Simulation summary

NiPdSi2 (Pmn21), [001] axis strained uniaxially by +1%
functional: PBEsol
a: 3.366 Å
unit-cell parameter b: 5.364 Å
cell length c: 5.883 Å
crystal density: 6.919 g/cc
mean NN distance: 2.335 Å
shortest Pd nearest-neighbour distance: 2.332 Å

Sb2Se2Te (R-3m), -2% isotropic strain within the (0001) plane
functional: r²SCAN+rVV10
wavenumber of the lowest-lying optical phonon at the Brillouin zone centre (negative if imaginary): 55.65 cm⁻¹